DFT results

| formula | case | theory | remark | ΔEB(Zn 2p3/2) relative to the substrate line [eV] |
|---|---|---|---|---|
| hydroxyl-terminated wurtzite ZnO(0001) with bridging OH at a surface density of 5.6 nm⁻² | surface Zn atom (bonded to 3 O, and to Cl of the adsorbate; 1.4 Å below the adsorbate-free surface's top heavy atom; one of 2 alike) beside reacted HCl (split into Cl (on Zn) and H (on O)), coverage 0.92 per nm² | HSE06 ΔSCF on r²SCAN+rVV10 geometries | its lab check passed, but had no case like this; the slab has an unscreened polarization field; the slab's own field lowers the top's lines by roughly 0.2 eV against the substrate's; other products may be lower | 0.58 |